{"formula": "zinc-blende MgO", "xc": "PET-OMat-S+D3(BJ) (machine-learned potential)", "K_0 [GPa]": 120, "measured": "MgO (periclase, Fm-3m): bulk modulus = 162.2 GPa (adiabatic, ultrasonic)"}
{"formula": "GaIn2PSb2", "sg": "P3m1", "xc": "DFT (PBE)", "K_0 [GPa]": 45}